Computed values

formula; space group; case; method; remark; result
TlLi3; Fm-3m, cubic; -0.5% biaxial strain in the (111) plane; MS1; -; "DOS within ~0.2 eV of EF 0.367 states/eV per atom; mean Fermi velocity ⟨vF⟩ 8.950 10⁵ m/s; total energy per atom referenced to zero strain 0.364 meV atom⁻¹; ⟨σ∥⟩ (tension positive) -0.428 GPa"
In2GaAsBi2; Imm2; -; LDA; -; DOS within ~0.2 eV of EF 0.118 states/eV per atom
CuNi2Zr; I4/mmm, tetragonal; -; r²SCAN; -; "DOS within ~0.2 eV of EF 0.402 states/eV per atom; mean Fermi velocity ⟨vF⟩ 4.603 10⁵ m/s; direction-averaged ωp 4.444 eV; basal-plane Drude plasma energy ħω_p 4.452 eV; intraband plasma energy for polarisation parallel to the c axis 4.430 eV; product of resistivity and electron mean free path, averaged over directions 13.18 10⁻¹⁶ Ω m²"
ZnLa7; Fm-3m, cubic; -; HSE; doubtful; DOS within ~0.2 eV of EF 0.970 states/eV per atom
PbSi2CGe2; P3m1, trigonal; +1% biaxial strain in the (11-20) plane; PBEsol+D3(BJ); -; "DOS within ~0.2 eV of EF 0.061 states/eV per atom; total energy per atom referenced to zero strain 2.242 meV atom⁻¹; ⟨σ∥⟩ (tension positive) 1.792 GPa"
SnZnSSe; R-3m, rhombohedral; -; HSE03; -; DOS within ~0.2 eV of EF 0.047 states/eV per atom
NiRhHg3Mg; C2/m, monoclinic; -; mBEEF; -; DOS within ~0.2 eV of EF 0.424 states/eV per atom
Hf2GaAl; Fm-3m; -; WC; -; "DOS within ~0.2 eV of EF 1.067 states/eV per atom; mean Fermi velocity ⟨vF⟩ 4.350 10⁵ m/s"
Mg4RhCu; I422; -; GGA-PBEsol; -; DOS within ~0.2 eV of EF 0.240 states/eV per atom
Pd2Tl3; P-3m1; -; r²SCAN-L; -; DOS within ~0.2 eV of EF 0.328 states/eV per atom
Zr2C; P-3m1; on the lattice of Ta2C; HSE; -; "DOS within ~0.2 eV of EF 0.416 states/eV per atom; mean Fermi velocity ⟨vF⟩ 4.097 10⁵ m/s"
AlCu2Pt; F-43m, cubic; -; HSE12s; -; "DOS within ~0.2 eV of EF 0.254 states/eV per atom; mean Fermi velocity ⟨vF⟩ 12.74 10⁵ m/s; Voigt–Reuss–Hill shear modulus 30.48 GPa; Young's modulus (Voigt–Reuss–Hill average) 86.04 GPa; c11 165.6 GPa; c12 159.9 GPa"